First-principles data

r²SCAN run on Ca₃NbO₅ (P1, no. 1) finished: density = 4.16 g/cm³, energy above competing phases = 102 meV/atom, cohesive energy = 6.06 eV/atom
r²SCAN run on Ca₂Au₂O₃ (Ibam, no. 72) finished: volume = 16 Å³ per atom
HSE06 run on Al₃Sn₂F₁₇ (C2/c, no. 15) finished: calculated band gap = 6.5 eV
r²SCAN+U+rVV10 run on ilmenite-type CuVO₃ (R-3, no. 148) finished: volume = 10 Å³ per atom
r²SCAN run on LuNbO₃ (Immm, no. 71) finished: density = 8.59 g/cm³, energy above competing phases = 111 meV/atom, cohesive energy = 6.99 eV/atom
r²SCAN run on NbFeB₂ (Pnma, no. 62) finished: density = 7.22 g/cm³, energy above competing phases = 12 meV/atom, cohesive energy = 6.46 eV/atom, states at Fermi level = 0.21 per eV per atom
r²SCAN run on La₃Ru₇ (P321, no. 150) finished: density = 9.36 g/cm³, energy above competing phases = 59 meV/atom, cohesive energy = 5.67 eV/atom, states at Fermi level = 0.71 per eV per atom
r²SCAN+rVV10 run on GaSnSbSe₅ (C2/m, no. 12), no spin finished: density = 5.25 g/cm³, cohesive energy = 3.28 eV/atom
r²SCAN+rVV10 run on ScBePS (P3m1, no. 156) finished: shear modulus = 65 GPa, Young's modulus = 159 GPa
r²SCAN run on cubic perovskite barium zirconate, (211) slab finished: surface energy = 1.4 J/m²
r²SCAN run on Re₃Tc₅OsGe (Pm, no. 6) finished: bulk modulus = 332 GPa
r²SCAN run on SrZn2O(TeO3)2 (C2) finished: magnetic moment = 0.0 μB per atom
r²SCAN+U run on MoPO4 (Cmcm) finished: magnetic moment = 0.0 μB per atom
r²SCAN+DMFT at 600 K with a fixed double counting, paramagnetic run on TaCr₂AlC₂ (P6₃/mmc, no. 194), double counting: fixed, bands: r2scan, kelvin: 600 finished: paramagnet's gap by DMFT = 0.0 eV, paramagnet's largest lasting local moment along one axis by DMFT = 0.58 μB, largest instantaneous local moment along one axis by DMFT = 2.02 μB
AMSET (on r²SCAN's bands) run on Sb₂SeS₂ (Pnma, no. 62), light: 638, lifetime: 1, gap: HSE06, bands: semilocal, shift: 0.35 (remark: with an input set by hand) finished: mobility of electrons in the cell = 31.6 cm²/(V s), mobility of holes in the cell = 27.1 cm²/(V s)
r²SCAN run on PtAu₂O₅ (P2₁/m, no. 11) finished: volume = 14 Å³ per atom
diffusion Monte Carlo on cohesion (with LDA's fixed nodes) run on Mg19SiN10S2 (P63/mmc) finished: cohesive energy by diffusion Monte Carlo = 3.57 eV per atom
r²SCAN+rVV10 run on Sr₂PtGe (Amm2, no. 38) finished: energy given off on taking up N2 = 2.75 eV per molecule
r²SCAN run on full-Heusler Co₂CrSi, (111) slab finished: surface energy = 2.8 J/m²
r²SCAN run on Mn₃CoRu₄ (P-3m1, no. 164) finished: volume = 13 Å³ per atom
r²SCAN run on Na₂LiTi₃H₃F₁₈ (P1, no. 1) finished: formation energy = -3.1 eV per atom
r²SCAN+U run on CuNiRu2O6 (R3) finished: volume = 10 Å³ per atom
r²SCAN run on NaCuSn2F10·2H2O (P1) finished: volume = 12 Å³ per atom
r²SCAN+U run on SrMn(CO3)2 (P-1) finished: magnetic moment = 0.0 μB per atom
r²SCAN run on Fe₉Sn (P-1, no. 2) finished: largest atomic moment = 2.82 μB, magnetisation = 2.18 T, size of the spin polarisation at Fermi level = 45 %, lead of parallel spins over the best other order = 83 meV per magnetic atom
r²SCAN run on LaAu3Zn5 (P4/nmm), no spin finished: formation energy = -0.4 eV per atom
r²SCAN+rVV10 run on BiSc2Se5 (C2/m) finished: density = 5.24 g/cm³, energy above competing phases = 51 meV/atom, cohesive energy = 4.38 eV/atom
r²SCAN run on WReN₂ (P6₃/mmc, no. 194) finished: bulk modulus = 385 GPa
r²SCAN run on ScTa3 (P4/nmm) finished: formation energy = 0.1 eV per atom
r²SCAN run on Mg₃FeInN₄ (P2₁/c, no. 14) finished: largest atomic moment = 3.22 μB, magnetisation = 0.00 T, lead of parallel spins over the best other order = -582.3 meV per magnetic atom
r²SCAN+rVV10 run on LiHgIn3Bi4 (P-43m) finished: volume = 34 Å³ per atom
r²SCAN+rVV10 run on LaTiAs₂ (Cmcm, no. 63) finished: largest atomic moment = 0.50 μB, magnetisation = 0.00 T, size of the spin polarisation at Fermi level = 0.00 %, lead of parallel spins over the best other order = -13 meV per magnetic atom